compound	symmetry	case	functional	remark	result	measured
Sc2Ga4YAlN8	I-4m2	-	PBE	-	conduction-band effective mass 0.25 mₑ	-
beta-Sn₃N₄	P6₃/m	(0001) facet, 6.9 Å thin film	PBE	-	conduction band minimum below the vacuum level 5.1 eV	-
TaMoO4	Pm	-	rev-vdW-DF2	-	electronic DOS in a window of about ±0.2 eV centered on the Fermi energy 0.309 states/eV per atom	-
GaPO₄	C222₁	(110) facet, 4.8 Å thin film	LDA	-	conduction band minimum below the vacuum level 4.2 eV	-
PbGeCSi	R3m	(112̄0) facet, 5.8 Å thin film	PBE	-	electronic DOS in a window of about ±0.2 eV centered on the Fermi energy 0.554 states/eV per atom	-
Ag₂F	P3̄m1	(101̄0) facet, 5.0 Å thin film	MS2	-	electronic DOS in a window of about ±0.2 eV centered on the Fermi energy 0.173 states/eV per atom	-
Ta₂Nb₃CN₄	I4/mmm	(110) facet, 4.4 Å thin film	r2SCAN	-	WF 3.2 eV	-
Ga2Al2SbP3	P3m1	-	LDA	doubtful: it includes the strain energy of another functional's geometry	excess enthalpy over a mechanical mixture of P3m1 GaAlP₂ and P3m1 GaAlSb₂ 75.64 meV/atom	-
TiSeTe	P6̄m2	Nb_Ti (next to 6 Se), 12.5% Nb substitution	PBE	-	electronic DOS in a window of about ±0.4 eV centered on the Fermi energy 0.712 states/eV per atom	-
hcp Zr	-	(101̄0) facet, 13.8 Å thin film	PET-OMAD-S (machine-learned potential)	-	γ_surf 1.7 J m⁻²	Zr (α (hcp), P63/mmc): mean surface energy = 1.9 J/m²
BaSrHfSnO₆	I4̄	-	SCAN	-	theoretical E_gap 4.8 eV	-
Cd₂HgS₂Te	P3m1	Cl_S (next to 3 Cd and 1 Hg), 1/8 substitution	LDA	doubtful: it includes the strain energy of another functional's geometry	substitution energy 0.3 eV	-